At the HSE level, the (001) facet of Pd3AsSe in C2/m, monoclinic (12.8 Å thick layer) (remark: doubtful: it includes the strain energy of another functional's geometry) shows a surface energy of 0.46 J/m2.

At the r²SCAN+rVV10 level, the (11-20) facet of CuZnTe2 in P3m1, trigonal (6.2 Å thick layer) (remark: doubtful: it includes the strain energy of another functional's geometry) shows a surface energy of 0.52 J/m2.

At the HSE level, the (100) facet of NpAu2Si2 in I4/mmm, tetragonal (4.2 Å thick layer) (remark: doubtful: it includes the strain energy of another functional's geometry) shows a surface energy of 1.00 J/m2.

According to r²SCAN+SOC, the (11-20) facet of WTi2VC4 in R3m, rhombohedral (4.5 Å thick layer) (remark: doubtful: it includes the strain energy of another functional's geometry) has a surface energy of 3.45 J/m2.

According to r²SCAN+D3(BJ)-ATM, the (110) facet of zircon-type scandium vanadate (7.2 Å thick layer) (remark: doubtful: it includes the strain energy of another functional's geometry) has a surface energy of 1.02 J/m2.

At the r²SCAN level, the (001) facet of TiNiSi-type LaPdSn (11.9 Å thick layer) shows a surface energy of 1.24 J/m2.

At the r²SCAN level, the (10-10) surface of Mo3Co3Al2 in R32 (8.0 Å film) shows a surface energy of 2.39 J/m2.

According to MACE-MPA-0 (machine-learned potential), the (100) facet of Nb6VPd in I4/mmm, tetragonal (9.1 Å thick layer) has a surface energy of 1.96 J/m2.